Computed values

SrO2 in Immm was studied in TPSS (remark: doubtful: it includes the strain energy of another functional's geometry), where its formation energy equals -1.94 eV per atom. In the lab, SrO2 (I4/mmm) shows a formation enthalpy of -153.6 kcal/mol, or -2.22 eV/atom (298 K).

Within MACE-MPA-0 (machine-learned potential), B2 AuMg in Pm-3m is found to have a formation energy of -0.61 eV per atom.

L1₁-ordered PtCu was studied in DFT (r2SCAN), where its formation energy equals -0.18 eV per atom.

MnFe2Pt3 in #10 was studied in DFT-PBEsol (remark: not the ground state), where its formation energy equals -0.21 eV per atom.

MnFeSn2 in Fm-3m was studied in hybrid DFT (HSE06), where its formation energy equals 0.24 eV per atom.

TiTaC2 in #99 was studied in PET-OMAD-S (machine-learned potential), where its formation energy equals -0.87 eV per atom.

LiAgO2 in #15 was studied in DFT-PBEsol, where its formation energy equals -0.76 eV per atom.

ScZrW4 in #216 was studied in hybrid DFT (HSE06), where its formation energy equals -0.01 eV per atom.

HfZrO4 in #7 was studied in r2SCAN+D3(BJ)-ATM (remark: doubtful: it includes the strain energy of another functional's geometry), where its formation energy equals -3.79 eV per atom.

RuW3O8 in #71 was studied in hybrid DFT (HSE06), where its formation energy equals -1.69 eV per atom.

AgCd2GaSe4 in #121 was studied in BEEF-vdW, where its formation energy equals -0.54 eV per atom.

Within r2SCAN+SOC, BaScIn2 in #123 (remark: doubtful: it includes the strain energy of another functional's geometry) is found to have a formation energy of -0.52 eV per atom.

Na2Li2BaP2 in #166 was studied in SG4, where its formation energy equals -0.63 eV per atom.

Within hybrid DFT (HSE06), NbWO5 in #38 (remark: doubtful: it includes the strain energy of another functional's geometry) is found to have a formation energy of -2.32 eV per atom.

Within SevenNet-0 (machine-learned potential), Sc2S2O6ClF in #6 is found to have a formation energy of -2.23 eV per atom.

MgCdSe2 in #160 was studied in MACE-MPA-0 (machine-learned potential), where its formation energy equals -0.94 eV per atom.